Simulation summary

DFT-r2SCAN predicts that GaHf11N12 [Amm2] has a formation energy of -1.75 eV/atom. DFT-r2SCAN gives BaLaCu4 [P6/mmm] a formation energy of -0.09 eV/atom. r2SCAN+rVV10 predicts that URaO4 [R-3m] has a formation energy of -3.32 eV/atom. DFT-PBE predicts that Au2Th2BaSi4 [P-6m2] has a formation energy of -0.72 eV/atom. DFT-PBE gives Nb2Ta3Sb4 [Cm] a formation energy of -0.23 eV/atom. DFT-PBE predicts that InLu [P4/mmm] has a formation energy of -0.39 eV/atom. DFT-r2SCAN gives BeCdTe2 [I-42d] a formation energy of -0.49 eV/atom. r2SCAN+rVV10 predicts that Ru2CaAs2 [I4/mmm] has a formation energy of -0.73 eV/atom. DFT-PBEsol predicts that zinc-blende SiC has a formation energy of -0.26 eV/atom. Experimentally, it has a formation enthalpy of -62.7 kJ/mol (3C, 298 K). DFT-r2SCAN gives InScF6 [R-3] a formation energy of -3.53 eV/atom. DFT-r2SCAN gives LaSi2P2N7 [Pmn21] a formation energy of -1.19 eV/atom. DFT-PBE gives Ca3Pb [Pm-3m] a formation energy of -0.38 eV/atom. DFT-r2SCAN gives YCaGe3 [Immm] a formation energy of -0.67 eV/atom. DFT-r2SCAN gives Ga9ZnLiTeO18 [P3] a formation energy of -1.92 eV/atom. DFT-PBEsol predicts that Ca4P6N12Te [I-43m] has a formation energy of -1.04 eV/atom. r2SCAN+D4 gives YBiO2Cl2 [P4/nmm] a formation energy of -2.48 eV/atom. r2SCAN+rVV10 gives Al(OH)2Cl·2H2O [C2/c] a formation energy of -1.54 eV/atom. r2SCAN+rVV10 gives CrCl2 [P-4m2] a formation energy of -1.26 eV/atom. As measured, CrCl2 (orthorhombic, Pnnm) has a formation enthalpy of -395.4 kJ/mol (298 K). DFT-r2SCAN gives Sn2AuPd [P-3m1] a formation energy of -0.33 eV/atom. DFT-r2SCAN predicts that Sn4Ni4Ta3 [I-42m] has a formation energy of -0.18 eV/atom. DFT-r2SCAN predicts that Zn3Ba2O4Cl2 [I4/mmm] has a formation energy of -2.10 eV/atom. DFT-r2SCAN predicts that CoBe3Al2 [R3m] has a formation energy of -0.09 eV/atom. DFT-r2SCAN predicts that PbRu2La2 [Cmmm] (non-spin-polarized) has a formation energy of -0.37 eV/atom. r2SCAN+rVV10 predicts that Zr3Y4O12 [P-1] has a formation energy of -3.90 eV/atom. DFT-r2SCAN gives IrRh2Ni [P4mm] a formation energy of 0.02 eV/atom. DFT-r2SCAN predicts that Pd2Sb [Cmc21] has a formation energy of -0.45 eV/atom. DFT-r2SCAN predicts that SrSiF6 [R-3] has a formation energy of -3.78 eV/atom. DFT-r2SCAN predicts that Bi2Ni2ZrTb [P-4m2] has a formation energy of -0.58 eV/atom. DFT-r2SCAN predicts that Al12Co [I4/mmm] has a formation energy of -0.07 eV/atom. r2SCAN+rVV10 gives B1 LaSb a formation energy of -1.52 eV/atom. Experimentally, it has a formation enthalpy of -70.8 kcal/mol (NaCl type). DFT-r2SCAN predicts that Mo2BC [Cmcm] has a formation energy of -0.28 eV/atom. DFT-r2SCAN gives Pd2Y2Ca [C2/m] a formation energy of -0.69 eV/atom.